Computed values

Formula; Space group; Functional; Mn–neighbour distance averaged over the 8 closest atoms [angstrom]
W3Mo6Mn2Cr; Imm2; r2SCAN meta-GGA; 2.667